DFT results

| Compound | Symmetry | System | Theory | Remark | Result | observed |
|---|---|---|---|---|---|---|
| rhombohedral SnBiSbTe4 | #160 | two-dimensional crystal, 2-layer slab | rev-vdW-DF2 | doubtful | E_vac − E_VBM 5.0 eV | - |
| 3R-WS2 | #160 | two-dimensional crystal, 1-layer slab | r²SCAN+rVV10 | - | electron affinity (EA) 3.8 eV | - |
| In3Ga3Se4S2 | - | two-dimensional crystal | SevenNet-l3i5 (machine-learned potential) | - | E_mix (reference: In3Se2S and Ga3Se2S sheets of the same type) 16.66 meV per atom | - |
| monoclinic Bi2Sb2Se3Te2S | #6 | - | r²SCAN+D3(BJ) | doubtful: it includes the strain energy of another functional's geometry | E_mix (ref. Bi2Sb2Se3Te3 and Bi2Sb2Se3S3, both Pm) -14.28 meV per atom | - |
| hexagonal BaAgBi(11-20) | #194 | 4.9 Å thick | DFT (PBE) | - | E_vac − E_VBM 3.6 eV | - |
| trigonal SnPt3S8 | #164 | - | PBE+D3(BJ) | doubtful: the gap is so narrow that the bands may be inverted | orientationally averaged effective hole mass (harmonic average) 0.384 m_0 | - |
| orthorhombic NbWMo(010) | #42 | 4.5 Å thick | DFT (PBE) | doubtful: it includes the strain energy of another functional's geometry | surface formation energy 2.8 J m⁻² | - |
| cubic IrO2 | #205 | - | RPBE | doubtful | electronic DOS in a window of about ±0.4 eV centered on the Fermi energy 0.616 states/eV per atom | - |
| HgZnS2 | P3m1 | Cd substituting for Hg, 1 in 9 | MACE-MPA-0 (machine-learned potential) | - | substitutional energy -1.0 eV | - |
| tetragonal TiHfCN | #119 | Bi incorporated on the Ti sublattice, substituted fraction x = 1/8 | r²SCAN+rVV10 | - | electronic DOS in a window of about ±0.4 eV centered on the Fermi energy 0.259 states/eV per atom | - |
| tetragonal In2GaP3(100) | #119 | 6.1 Å thick | DFT (PBE) | - | electron affinity (EA) 4.7 eV | - |
| 3C-SiC | F-43m | - | DFT-LDA | doubtful: it includes the strain energy of another functional's geometry | formation energy per atom -0.3 eV/atom | formation enthalpy -65.3 kJ/mol, or -0.338 eV/atom (cubic, beta, 298.15 K) |